Calculated properties

interstitial O in loosely packed, low-density amorphous InGaZnO₄ (5.24 g/cm³), E_F = E_CBM, μ_O = ½E(O₂), peroxide site, bond lengths at q = 0: O(1)–Ga 1.89 Å, O(1)–Zn 2.11 Å, O(2)–Ga 1.93 Å, O(2)–Zn 2.18 Å | HISS (remark: a learned potential made the glass; not checked against measurements, and a related check on crystals missed; one site in one model) | E_form, charge state 0 0.59 eV | E_form, charge state -2 -2.36 eV
cyclo[C(CC)CHCHC(CH2)CHCH] adsorbed on Ru(0001) | r2SCAN+rVV10//rev-vdW-DF2 (remark: the same calculation in rev-vdW-DF2 missed its lab check) | formation energy relative to CH₄(g) and H₂(g) 8.88 eV
cyclo[C(CCH)CCHCHCHCH] adsorbed on Mo(110) | RPBE//rev-vdW-DF2 (remark: the same calculation in rev-vdW-DF2 missed its lab check) | formation energy relative to CH₄(g) and H₂(g) 9.04 eV
O atom adsorbed on Rh(111) at a CH₂CHCH₂ precoverage of 3.0 nm⁻², 1.01 nm² of surface per periodic cell | rev-vdW-DF2 (remark: this method missed its lab check on clean surfaces) | formation energy relative to H₂O(g) and H₂(g) 0.21 eV | weakening of adsorption relative to the clean surface (positive if weaker) 0.00 eV
CH₃C(C)OH/Ir(111) adsorption system | rev-vdW-DF2 (remark: this method missed its lab check) | ΔE_f (vs. CH₄(g), H₂O(g), H₂(g)) 2.11 eV